Calculated properties

Task: estimate the r2SCAN meta-GGA result for Ti4Pt4Sn3Si in Amm2.
Answer: calculated bandgap energy 0.94 eV

Q: What does r2SCAN0 give for CdZnS2 in R3m?
A: The calculated bandgap energy is 3.40 eV.

Task: estimate the DFT (PBEsol) result for 1:2 ordered perovskite Ba3CaTa2O9 (+1.5% shear deformation between [1-100] and [11-20]).
Answer: calculated bandgap energy 3.31 eV

Task: estimate the DD-RSH-CAM result for In2AlP2As in Cm (at 2 GPa).
Answer: calculated bandgap energy 1.84 eV

Task: estimate the r2SCAN meta-GGA result for Ta5V in P-3m1.
Answer: calculated bandgap energy 0.00 eV

Q: What does r2SCAN meta-GGA give for Ni2AuZn3 in P4/mmm?
A: The calculated bandgap energy is 0.00 eV.

Q: What does HSE06 hybrid DFT give for TiNbAl6 in P4/mmm?
A: The calculated bandgap energy is 0.00 eV.

Task: estimate the HSE12s result for PdNb2S4Se2 in C2/m.
Answer: calculated bandgap energy 0.00 eV

Q: What does HSE12s give for Ge3HfO8 in P2/m?
A: The calculated bandgap energy is 3.86 eV.

Task: estimate the DSH result for YScInN3 in I4mm ((001) in-plane biaxial strain of -0.8%).
Answer: calculated bandgap energy 1.87 eV

Task: estimate the HSE06 hybrid DFT result for Pb2ZnSeS2 in C2/c.
Answer: calculated bandgap energy 1.35 eV

Task: estimate the HSE06 hybrid DFT result for IrRu2 in I4/mmm (using the IrPt2 cell parameters).
Answer: calculated bandgap energy 0.00 eV

Task: estimate the DD-RSH-CAM result for Cd2Zn4SeS5 in P1 (+1% [001] uniaxial strain).
Answer: calculated bandgap energy 3.21 eV

Q: What does B1WC give for Al2PSb in R3m (at 2 GPa)?
A: The calculated bandgap energy is 1.03 eV.

Q: What does HSE06 hybrid DFT give for HgGa4As4Se in R3m?
A: The calculated bandgap energy is 0.94 eV.

Q: What does HSE06 hybrid DFT give for Cu2CdSiS2Te2 in C2 (+2% [001] uniaxial strain)?
A: The calculated bandgap energy is 1.60 eV.